Compound & Case & Theory & Remark & ΔEa,app (covered − clean), with gas-phase reference states [eV] \\
\hline
H2O(ad) → OH(ad) + H(ad) on EtCp/Ir(111) (EtCp precoverage 1.9 × 10¹⁴ cm⁻²) & A = 1.61 nm² & RPBE//rev-vdW-DF2 & it binds differently on the clean surface; the clean surface's cell may differ in width & 0.22 \\
decomposition of adsorbed Mo(PF3)6 to adsorbed Mo(PF3)5 and PF3 over the molybdenum (110) surface with 1.7 preadsorbed PF3 per square nanometer & A = 1.75 nm² & r²SCAN+rVV10//rev-vdW-DF2 & the same calculation in rev-vdW-DF2 missed its lab check on clean surfaces' barriers; a lower path, on which other bonds change too, may exist; only an estimate, as no saddle converged; the clean surface's value is doubtful & 0.05 \\
the reaction CH3CH2I* → C2H5* + I* on Ru(0001) precovered with 0.6 cymene per nm² & 1.59 nm² cell, cymene: p-cymene & optB88-vdW//rev-vdW-DF2 & the same calculation in rev-vdW-DF2 missed its lab check on clean surfaces' barriers; the clean surface's cell may differ in width & 0.38 \\
reaction PtCl2(CO)2* → PtCl2(CO)* + CO* on Si-terminated PtSi(011) (axes b < a < c) precovered with 3.8 N(CH3)2 per nm² & A = 1.58 nm² & optB88-vdW//rev-vdW-DF2 & the same calculation in rev-vdW-DF2 missed its lab check on clean surfaces' barriers; DFT didn't follow the whole path; it binds differently on the clean surface; the clean surface's value is doubtful & 1.06 \\
reaction Co(cyclo[C(CHCH3)CHCHCHCH])(EtCp)* → Co(EtCp)* + cyclo[C(CHCH3)CHCHCHCH]* on Si-terminated CoSi2(111) precovered with 16.1 Si per nm² & A = 1.49 nm² & r²SCAN+rVV10//rev-vdW-DF2 & the same calculation in rev-vdW-DF2 missed its lab check on clean surfaces' barriers; DFT didn't follow the whole path; the clean surface's cell may differ in width; the clean surface's value is doubtful & -0.35 \\
reaction Si2Cl6* → SiCl2SiCl3* + Cl* on Ni/Si-terminated NiSi(111) with 1.9 dmap (1-dimethylamino-2-propoxide) per nm² preadsorbed & 1.54 nm² cell, dmap: 1-dimethylamino-2-propoxide & optB88-vdW//rev-vdW-DF2 & the same calculation in rev-vdW-DF2 missed its lab check on clean surfaces' barriers; the layer has a lower arrangement that the search missed; the saddle is mainly another motion than the bond's breaking; the clean surface's cell may differ in width & -0.19 \\
NbF5* → NbF4* + F* on H-precovered, Si-terminated NbSi2(10-12) (9.8 H/nm²) & A = 1.53 nm² & optB88-vdW//rev-vdW-DF2 & the same calculation in rev-vdW-DF2 missed its lab check on clean surfaces' barriers; the layer rearranges into a higher form than its reference, and a lower one may exist; it binds differently on the clean surface & 0.57 \\
the reaction AlH(CH3)2* → AlH(CH3)* + CH3* on Al/Ir-terminated IrAl(110) precovered with 7.8 Cl per nm² & 1.02 nm² cell & rev-vdW-DF2 & this method missed its lab check on clean surfaces' barriers; the saddle has no imaginary mode on a rigid slab; the surface itself rearranges; the layer rearranges into a higher form than its reference, and a lower one may exist; the barrier may be too low, as DFT didn't follow the whole path; it binds differently on the clean surface & 1.50 \\
reaction SiH2I2* → SiHI2* + H* on Ru/Si-terminated CsCl-type RuSi(110) with 2.1 trimethylenemethane (tmm) per nm² preadsorbed & 0.97 nm² cell, tmm: trimethylenemethane & r²SCAN+rVV10//rev-vdW-DF2 & the same calculation in rev-vdW-DF2 missed its lab check on clean surfaces' barriers; the surface itself rearranges; the layer rearranges into a higher form than its reference, and a lower one may exist; the barrier may be too low, as DFT didn't follow the whole path; the clean surface's value is doubtful & 0.47 \\
the reaction HCl* → Cl* + H* on Al/Rh-terminated RhAl(110) precovered with 8.9 O per nm² & 1.01 nm² cell & optB88-vdW//rev-vdW-DF2 & the same calculation in rev-vdW-DF2 missed its lab check on clean surfaces' barriers; the saddle has no imaginary mode on a rigid slab; the surface itself rearranges; may include a further rebuilding of the surface; the clean surface's value is doubtful & -0.23 \\
IrF6* → IrF5* + F* on Si-terminated IrSi(011) (b < a < c) with 7.6 Si nm⁻² preadsorbed & A = 1.57 nm² & r²SCAN+rVV10//rev-vdW-DF2 & the same calculation in rev-vdW-DF2 missed its lab check on clean surfaces' barriers; the surface itself rearranges; the clean surface's value is doubtful; further bonds break past the saddle; it binds differently on the clean surface & -1.71 \\
reaction Mo(N(CH3)2)4* → Mo(CH3NCH2)(N(CH3)2)3* + H* on Si-terminated tetragonal MoSi2(112) precovered with 3.6 N(CH3)2 per nm² & A = 1.65 nm² & optB88-vdW//rev-vdW-DF2 & the same calculation in rev-vdW-DF2 missed its lab check on clean surfaces' barriers; the clean surface was searched harder than the layer; it binds differently on the clean surface & 2.04 \\
SiH3Cl* → SiH2Cl* + H* elementary reaction on Si-terminated MnP-type RhSi ((011) facet, axes b < a < c) with an F precoverage of 15.2 per nm² & A = 1.58 nm² & RPBE//rev-vdW-DF2 & the layer has a lower arrangement that the search missed; the surface itself rearranges; counts from the reactant's rearranged layer; the top may be too high, as its layer is in a higher form than the reactant's; may include a further rebuilding of the surface; the layer is metastable; a lower path, on which other bonds change too, may exist; only an estimate, as no saddle converged; a reactant or product has no intact minimum; it binds differently on the clean surface & 3.04 \\
dissociation of adsorbed AlH(CH3)2 into adsorbed AlH(CH3) and CH3 on the Al/Sc-terminated Al3Sc(111) surface bearing 4.3 N(CH3)2 per nm² & A = 1.16 nm² & optB88-vdW//rev-vdW-DF2 & the same calculation in rev-vdW-DF2 missed its lab check on clean surfaces' barriers; the barrier may be far too high, as the path may not begin at the reactant's lowest pose; the surface itself rearranges; it binds differently on the clean surface & 1.01 \\
the reaction SiH3N(CH3)2* → SiH2N(CH3)2* + H* on Co/Si-terminated CoSi(100) precovered with 1.9 (Cp) per nm² & 1.56 nm² cell & r²SCAN+rVV10//rev-vdW-DF2 & the same calculation in rev-vdW-DF2 missed its lab check on clean surfaces' barriers; the slab's lower magnetic state isn't used; the clean surface's cell may differ in width & 0.15 \\
elementary step Ni(CH2CHCH2)2* → Ni(CH2CHCH2)(CH2CHCH)* + H* on NiAl(110) (Al/Ni termination, CH3 precoverage 6.4 nm⁻²) & A = 0.94 nm² & optB88-vdW//rev-vdW-DF2 & the same calculation in rev-vdW-DF2 missed its lab check on clean surfaces' barriers; the barrier may be far too high, as the path may not begin at the reactant's lowest pose; it binds differently on the clean surface & 0.75 \\
SiH2I2* → SiHI2* + H* on O-precovered, Si-terminated Mo3Si(110) (17.0 O/nm²) & A = 1.35 nm² & RPBE//rev-vdW-DF2 & the layer has a lower arrangement that the search missed; the barrier may be too high, as the path starts above the reactants' lowest state; the saddle has no imaginary mode on a rigid slab; the surface itself rearranges; counts from the reactant's rearranged layer; the top may be too high, as its layer is in a higher form than the reactant's; the search may have missed a lower arrangement of the layer; may include a further rebuilding of the surface; the saddle is mainly another motion than the bond's breaking; it binds differently on the clean surface & 1.95 \\
reaction Ti(N(CH3)2)3(Cp)* → Ti(cyclo[CCHCHCHCH])(N(CH3)2)3* + H* on Si-terminated C54-TiSi2(111) precovered with 8.8 Cl per nm² & A = 1.82 nm² & r²SCAN+rVV10//rev-vdW-DF2 & the same calculation in rev-vdW-DF2 missed its lab check on clean surfaces' barriers; the surface itself rearranges; counts from the reactant's rearranged layer; the top may be too high, as its layer is in a higher form than the reactant's; may include a further rebuilding of the surface; the clean surface was searched harder than the layer; it binds differently on the clean surface & 2.39 \\
the reaction AlH3(N(CH3)3)* → AlH2(N(CH3)3)* + H* on Al-terminated θ-CuAl2(001) precovered with 6.2 I per nm² & 1.46 nm² cell & rev-vdW-DF2 & this method missed its lab check on clean surfaces' barriers; it binds differently on the clean surface & 0.65 \\
reaction SiH3SiH2* → SiH3* + SiH2* on Ni-terminated δ-Ni2Si(100) (axes b < a < c) precovered with 13.4 Si per nm² & A = 1.05 nm² & RPBE//rev-vdW-DF2 & the surface itself rearranges; the clean surface was searched harder than the layer; the clean surface's value is doubtful & 2.52 \\
RhCl(PF3)2(ads) → Rh(PF3)2(ads) + Cl(ads) on Rh(111) at an Al precoverage of 11.4 nm⁻² & A = 1.57 nm² & r²SCAN+rVV10//rev-vdW-DF2 & the same calculation in rev-vdW-DF2 missed its lab check on clean surfaces' barriers; the surface itself rearranges; counts from the reactant's rearranged layer; the top may be too high, as its layer is in a higher form than the reactant's; the search may have missed a lower arrangement of the layer; the slab's lower magnetic state isn't used; the clean surface's value is doubtful & -1.07 \\
SiCl4* → SiCl3* + Cl* on Ni-precovered, Si-terminated NiSi2(111) (15.6 Ni/nm²) & A = 1.15 nm² & r²SCAN+rVV10//rev-vdW-DF2 & the same calculation in rev-vdW-DF2 missed its lab check on clean surfaces' barriers; DFT didn't follow the whole path; it binds differently on the clean surface & -0.97 \\
Ta(CH3)3Cl2* → Ta(CH3)2Cl2* + CH3* on TaSi2(10-12) with Si termination and a N(CH3)2 precoverage of 3.9 per nm² & A = 1.53 nm² & optB88-vdW//rev-vdW-DF2 & the same calculation in rev-vdW-DF2 missed its lab check on clean surfaces' barriers; the layer rearranges into a higher form than its reference, and a lower one may exist; getting through the layer probably has a higher barrier; it binds differently on the clean surface & 2.62 \\